* β-Si3N4 in P63/m, (0001) surface, 4.4 Å film: HSE electron affinity 4.24 eV [experimental value: Si3N4 (amorphous): electron affinity = 2.1 eV]
* hafnium(IV) oxide, (001) thin film, about 10 Å thick: GGA-PBE electron affinity 2.49 eV
* hafnium zirconate in Cmmm, orthorhombic, (100) slab, 6.8 Å film: r²SCAN electron affinity 3.12 eV
* MoSeTe in P-3m1, sheet, 3 layers: HSE06@PBE (remark: doubtful) electron affinity 4.09 eV
* BaCdAsF in P4/nmm, tetragonal, (100) slab, 4.4 Å film: GGA-PBEsol electron affinity 2.91 eV
* Li₃LaPSb in P3m1, trigonal, (11-20) slab, 8.9 Å film: HSE electron affinity 2.79 eV
* silicon(IV) sulfide in Pa-3, cubic, (001) slab, 8.5 Å film: PW91 (remark: doubtful: the cells may differ in a second way, such as a distortion that only some of them made, so their differences needn't come from the stated change) electron affinity 3.80 eV
* In2TeSe in R3m, sheet, 2 layers: PBE+D3(BJ) electron affinity 4.67 eV
* Al2PAs in P3m1, (11-20) surface, 11.9 Å film: r²SCAN electron affinity 3.80 eV
* bismuth monophosphide in R3m, rhombohedral, (11-20) slab, 12.2 Å film: GGA-PBEsol electron affinity 4.39 eV
* MgZn₄SSe₄ in R3m, rhombohedral, (11-20) slab, 4.0 Å film: HSE electron affinity 3.00 eV
* MgZnO₂ in Pmc2₁, orthorhombic, (010) slab, 11.2 Å film: optB88-vdW electron affinity 3.18 eV
* Ga₂PSb, (11-20) thin film, about 8 Å thick, with As for the outermost Sb: r2SCAN+D3(BJ) electron affinity 3.90 eV
* WMoSe₂Te₂ in Pm, monoclinic, two-dimensional structure, 3 layers: rev-vdW-DF2 (remark: doubtful) electron affinity 4.09 eV
* Ga2Al3P2As3 in Cm, (010) surface, 7.9 Å film: PBE+D3 electron affinity 4.21 eV
* 3R-zirconium(II) chloride, two-dimensional structure, 3 layers: HSE06@PBE electron affinity 2.67 eV
* In₃GaN₃As in P3m1, trigonal, (11-20) slab, 5.4 Å film: HSE electron affinity 4.42 eV
* aluminum(III) oxide, (0001) thin film, about 9 Å thick, with In for the outermost Al: GGA-PBE electron affinity 2.41 eV
* scheelite lanthanum orthoniobate, (001) slab, 8.8 Å film: DFT-LDA electron affinity 3.43 eV
* GeSiO₄ in P-42₁m, tetragonal, (001) slab, 16.7 Å film: HSE electron affinity 4.92 eV
* WMoSe4 in Pmma, sheet, 3 layers: DFT-LDA electron affinity 4.27 eV
* hafnium titanate in P2₁/c, monoclinic, (010) slab, 9.5 Å film: WC electron affinity 4.82 eV
* ditantalum pentoxide in Cmmm, orthorhombic, (010) slab, 13.0 Å film: GGA-PBE electron affinity 4.52 eV [experimental value: Ta2O5 (phase not stated): electron affinity = 3.3 eV]
* MoSSe in P-3m1, trigonal, two-dimensional structure, 3 layers: PBE+D3(BJ) (remark: doubtful) electron affinity 4.59 eV